formula; symmetry; system; functional; result
AgRb₂AsF₆; Fm3̄m; in the unit cell of Rb₂AgRuF₆; DFT-LDA; calculated energy band gap 2.02 eV
intermetallic CuAuLi₈; I4₁/a; (001) plane strained biaxially by +1%; HSE06 hybrid DFT; V/N 16.4 Å³/atom
strontium iridium indium germanide (Sr₂Ir₄InGe₃); P4̄m2; -; DFT (PBEsol); calculated energy band gap 0.00 eV
Ga2SnTe; I-42d; +3% uniaxial strain along [100]; PBE0; calculated energy band gap 1.00 eV